Calculated properties

When the neutral Se vacancy (next to 1 Cd and 5 Sn) in CdSn4Se5 (space group I4) (30-atom cell, from the pure elements) is calculated with HSE (remark: doubtful: it includes the strain energy of another functional's geometry), the formation energy is 1.70 eV. When Ca2MgAg3 (space group P-3m1) is calculated with r²SCAN, the lattice constant a is 5.075 Å, the lattice constant c is 12.27 Å, the density is 5.195 g/cm³, the mean distance to the nearest neighbour is 2.977 Å and the shortest distance between two atoms is 2.907 Å. When Ti3Ir3Si2Ge (space group P-6) is calculated with r²SCAN (remark: doubtful: the cell and its end members may not have kept one structure), the energy of mixing from TiIrGe and TiIrSi in the P-62m structure is -14.05 meV/atom. When a neutral Ge-on-Pb antisite defect in PbGe2Br6 (space group R-3m) (36-atom cell) is calculated with r2SCAN+rVV10, the mean outward shift of the defect site's first shell of neighbours is -0.186 Å. We ran optPBE-vdW on a (11-20) film of PdAuSnSb (about 8 Å thick, with In for the outermost Sn) and found that its work function is 4.63 eV. We ran r²SCAN on Nb substituting for Zr (site 2 of 3) in Zr3W3Al2C4 (space group P3m1) (1 in 12) and found that its lattice constant a is 3.138 Å, its lattice constant c is 19.16 Å, its mean distance from the doped site to its 6 nearest neighbours is 2.270 Å and its change in volume per atom is -0.621 %. We ran HSE on Fe substituting for Al in Nb2WAlC2 (space group P63mc) (1 in 8) (remark: doubtful) and found that its substitution energy is 0.56 eV. We ran TASK on a MgCd3SSe3(010) slab (space group Cm) (4.2 Å film) and found that its ionization energy is 6.36 eV. We ran GGA-PBEsol on Hf4PtPd (space group P4/mmm) and found that its density of states within about 0.4 eV of the Fermi level is 0.592 states/eV per atom, its shear modulus (Hill average) is 68.04 GPa, its Young's modulus (Hill average) is 178.2 GPa, its elastic constant C11 is 254.9 GPa, its elastic constant C12 is 108.3 GPa and its elastic constant C13 is 126.8 GPa. We ran GGA-PBEsol on a HfTa3Si2(110) slab (space group Fmm2) (6.6 Å film) and found that its calculated band gap is 0.00 eV. We ran GGA-PBEsol on Ba3AlSb2SO8 (space group P-1) (close pair) (remark: doubtful: the cells may differ in a second way, such as a distortion that only some of them made, so their differences needn't come from the stated change) and found that its interaction energy of the pair (negative for attraction) is -0.755 eV. When TlO3Cl (space group R3m) is calculated with HSEsol, the calculated band gap is 5.55 eV. We ran DFT-LDA on a Ca2MgSe3(100) slab (space group Immm) (6.1 Å film) (remark: doubtful: it includes the strain energy of another functional's geometry) and found that its surface energy is 1.08 J/m². When Sn substituting for Ta (site 1 of 2) in Zr2Ta2MoC5 (space group Cm) (1 in 6) is calculated with DFT-LDA (remark: doubtful: it includes the strain energy of another functional's geometry), the substitution energy is 5.93 eV. We ran PET-OMat-S (machine-learned potential) on a BaRu2Ge2(010) slab (space group Fddd) (10.5 Å film) and found that its surface energy is 1.27 J/m². When a CsBr3(11-20) slab (space group R-3m) (16.0 Å film) is calculated with HSE, the calculated smallest direct gap is 3.164 eV. We ran r²SCAN on a Gd2B3C2(010) slab (space group Cmmm) (13.6 Å film) and found that its magnetic moment is 2.08 μB per atom. We ran BEEF-vdW on a ScIrGa2(001) slab (space group P21/m) (14.4 Å film) and found that its density of states within about 0.2 eV of the Fermi level is 0.604 states/eV per atom. We ran GGA-PBEsol on Te2SeSO8 (space group Cm) and found that its electron effective mass is 0.51 electron masses. When a RbSbS2(010) slab (space group P-1) (9.2 Å film) is calculated with vdW-DF-cx, the electron affinity is 2.75 eV. When the (010) surface of Ge3Se4 (space group C2/m) (7.4 Å film) is calculated with r²SCAN, the mean distance to the nearest neighbour is 2.453 Å, the distance between the film's outermost nuclei is 6.706 Å and the shortest distance between two atoms is 2.360 Å. We ran optB88-vdW on a L12 TaRh3(111) slab (17.8 Å film) and found that its calculated band gap is 0.00 eV. We ran rVV10 on Tl2O (space group R-3m) and found that its calculated widest gap near the Fermi level is 0.382 eV and its calculated gap between filled and empty levels is 0.382 eV. We ran GGA-PBEsol on a TaNi7As2(100) slab (space group I4/mmm) (3.7 Å film) and found that its work function is 4.63 eV. We ran r²SCAN on P substituting for O (site 10 of 10) in BaTa6O16 (space group Amm2) (3.12% P) and found that its net spin moment of the cell is 1 μB and its largest spin moment on one atom is 0.550 μB. When a CuAlSe2(101) slab (space group P42/m) (12.5 Å film) is calculated with DFT-LDA (remark: doubtful: it includes the strain energy of another functional's geometry), the surface energy is 0.45 J/m². When an ordered Mg0.5Cd0.5Te(010) slab (space group C2/m) (4.2 Å film) is calculated with MS-B86bl, the ionization energy is 4.91 eV. When Cd3Sn2PbAs3Sb3 (space group Cm) is calculated with GGA-PBEsol, the volume is 31.3 Å³ per atom. When ordered Hf0.8Zr0.2C (space group I4/m) is calculated with SG4 (remark: doubtful: it includes the strain energy of another functional's geometry), the formation energy is -1.00 eV per atom. We ran HISS on Cd substituting for Ca (3-fold site) in Ca8Pt5Au (space group I-4) (1 in 16) and found that its density of states within about 0.4 eV of the Fermi level is 0.334 states/eV per atom. We ran HSE on Sn2SiGe4C (space group Pm) and found that its density of states within about 0.4 eV of the Fermi level is 0.080 states/eV per atom. We ran SG4 on Ta substituting for Zr in ZrNi2Si2 (space group I4/mmm) (1 in 5) and found that its density of states within about 0.4 eV of the Fermi level is 0.596 states/eV per atom.